According to r²SCAN, Ta3Rh [Pm-3n] has a ΔE_f of -0.36 eV atom⁻¹.
According to HSE06+D3, Rb2CdSnTe4 [I-42m] has a calculated energy gap of 1.48 eV.
At the HSE06 level, TlLaMo2O8 [I-4] shows a calculated direct gap E_g^dir of 3.52 eV, a calculated band-gap energy (incl. SOC) of 3.32 eV, a D_calc of 5.91 g/cc and an energy relative to the most stable decomposition products of 38 meV/atom.
According to r²SCAN, W23Rh48Ir [Pm] has a D_calc of 15.14 g/cc, an energy relative to the most stable decomposition products of 12 meV/atom, a crystal binding energy relative to isolated atoms of 6.53 eV atom⁻¹ and a total DOS at the Fermi energy of 0.56 per eV per atom.
At the r²SCAN+rVV10 level, Mo3Te4 [R-3] shows an elongation ratio of the Wulff shape of 1, a flatness of the crystal's equilibrium form of 1.045, an average surface energy of the equilibrium crystal shape of 0.47 J m-2 and a 5 nm particle formation energy of -0.188 eV atom⁻¹.
Experiment gives Si3N4 (hexagonal) a cohesive energy of 5.93 eV per atom (atomization energy from thermochemical data at 298 K). According to AFQMC on cohesion (with the RPA's size correction), beta-trisilicon tetranitride has an AFQMC cohesive energy of 6.09 eV atom⁻¹ and a relative correlation contribution to the cohesive energy of 36 %.
According to r²SCANh, PbY16Zn7S32 [P-43m] has a net spin moment of 0.00 μ_B/atom.
According to r²SCAN, Ca5Pt2 [C2/c] has a D_calc of 4.84 g/cc, an energy relative to the most stable decomposition products of -5 meV/atom, a crystal binding energy relative to isolated atoms of 3.85 eV atom⁻¹ and a total DOS at the Fermi energy of 0.53 per eV per atom.
At the r²SCAN level, Mn3Fe [Pmmm] shows a ΔE_f of 0.04 eV atom⁻¹.
At the r²SCAN level, RbSn4O8 [I4/m] shows a ΔE_f of -1.78 eV atom⁻¹.
According to NEVPT2, AgMg2AlSe4 [I-42m] has an E(⁴T_1(F)) of Co²⁺ of 0.743 eV and a d–d excitation energy to the ⁴T_1(P) state of Co(II) of 2.30 eV.
According to r²SCAN+rVV10, a neutral cadmium vacancy in wurtzite cadmium(II) telluride [P63mc] has a vacancy-induced change in total magnetic moment of 0.00 μB.